Simulation summary

r2SCAN+rVV10 on rescaled rev-vdW-DF2 geometries predicts that atomic Cl on the Mo(111) surface (1.9 Cl atoms/nm², most stable site) (remark: the same calculation in rev-vdW-DF2 missed its lab check on pure metals) has a binding energy of Cl with respect to gaseous HCl less half a H2 molecule, negative if exothermic of -2.32 eV.